First-principles data

## a-InGaZnO₄ (cooling rate 270 K/ps), O atom (neighbours Zn at 1.94 Å (which has 4 O), Zn at 1.94 Å (4 O), Zn at 2.02 Å (4 O), In at 2.22 Å (4 O); 2.97 Å from the defect) at an O vacancy (charge +1; the missing O was bonded to 1 In and 3 Zn; nearest metals In at 1.8 Å, Zn at 2.2 Å, Zn at 2.4 Å, Zn at 2.5 Å and Ga at 3.5 Å)
HSE06 on r2SCAN geometries results
remark: a learned potential made the glass; it may ionize in a larger cell; this form is never the stable one in HSE06
s-projected atomic spin population (PAW sphere): 0.011 electrons
on-site p spin magnetisation within the PAW radius: 0.088 electrons